Simulation summary

We ran LDA (VWN) on CoIr5 (Amm2, orthorhombic) (collinear uudd ordering) (remark: doubtful) and found that its energy relative to the parallel start is 2.762 meV per Co atom.